DFT results

RbNaSe (P4/nmm) by DFT-PBEsol → electron effective mass 0.23 m₀
La4Se5S (P-1) by DFT-r2SCAN → electron effective mass 0.70 m₀
PbSnSi2O8 (No. 12) by DFT-PBEsol → electron effective mass 0.22 m₀
Li2Ca2BrCl5 (P1) by DFT-PBEsol → electron effective mass 0.41 m₀
YAlO3 (P21/m) by DFT-r2SCAN → electron effective mass 0.48 m₀
CaSrSbI (No. 160) by LMBJ → electron effective mass 0.49 m₀
Be3SO2 (No. 36) by DFT-r2SCAN → electron effective mass 0.75 m₀
CaSr2BaSe4 (No. 10) by DFT-PBEsol (remark: doubtful) → electron effective mass 0.38 m₀
Mg5STe4 (I-4m2) by DFT-r2SCAN → electron effective mass 0.27 m₀
Al5GaP3As3 (No. 156) by WC → electron effective mass 0.35 m₀
Sn2Zn2S3Se (No. 8) by DFT-PBEsol → electron effective mass 0.45 m₀
CuSrP (No. 216) by AM05 (remark: doubtful: the gap is so narrow that the bands may be inverted) → electron effective mass 0.06 m₀
Mg5S4Se (R3m) by DFT-r2SCAN → electron effective mass 0.26 m₀
CuLuOS (No. 67) by DFT-PBEsol → electron effective mass 0.55 m₀
Zr2N2O (No. 139) by DFT-r2SCAN (remark: doubtful) → electron effective mass 0.37 m₀
IrLiAs2O6 (No. 146) by DFT (LDA) (remark: doubtful: it relaxed to a cell whose proportions differ from the given one's by over 8%) → electron effective mass 0.86 m₀